Simulation summary

| Compound | Symmetry | Theory | Formation energy per atom [eV per atom] |
|---|---|---|---|
| Li₃CuCr₈Se₁₆ | P-4m2, No. 115 | r²SCAN | -0.86 |
| FeSbO4 | Cm | r2SCAN+U | -1.68 |
| EuY₃S₄ | Pmmm, No. 47 | r²SCAN | -2.31 |
| Sc₂Zr₃Sb₄ | P6₃/mcm, No. 193 | r²SCAN | -0.80 |